hybrid DFT (HSE06) gives Al₂Ga₄AsSb₅ [C2, No. 5] (biaxial ε∥ = -1%, (001) plane) a distance from antimony to the furthest atom in its first coordination sphere of 2.665 Å and a perpendicular strain ε⊥ along the (001) normal of 0.724 %.
DFT (r2SCAN) predicts that AuSbSe [C2/m, No. 12] (6 GPa) has a distance from antimony to the furthest atom in its first coordination sphere of 2.848 Å and a ΔV/V0 of -10.55 %.
hybrid DFT (HSE06) gives InGaAlSb3 [Cm] (-1.5% uniaxial strain along [001]) a distance from antimony to the furthest atom in its first coordination sphere of 2.826 Å and a ⟨ε⊥⟩ of 0.486 %.
DFT (r2SCAN) gives SnIn₂Pd₃Cu₃Sb [Pm, No. 6] (biaxial ε∥ = +1.5%, (001) plane) a distance from antimony to the furthest atom in its first coordination sphere of 3.001 Å and a perpendicular strain ε⊥ along the (001) normal of -1.296 %.